Computed values

Q: What does r2SCAN meta-GGA give for SmMo2O7F (space group P2/c)?
A: The average electron effective mass is 3.70 mₑ.

Q: What does r2SCAN+U+rVV10 give for trigonal Br9 Cd2 Mn1 Rb3 (space group P-3m1, no. 164)?
A: The conduction-band effective mass parallel to the ab plane is 0.23 mₑ and the me* along c is 0.25 mₑ.